{"compound": "monoclinic Ba2Ti6O13", "space_group": "C2/m, #12", "method": "r²SCAN+U+rVV10", "largest site-resolved magnetic moment [μ_B]": 0.46, "J_s [T]": 0.00, "energy of the lowest non-ferromagnetic order relative to the ferromagnetic state [meV per magnetic atom]": -64}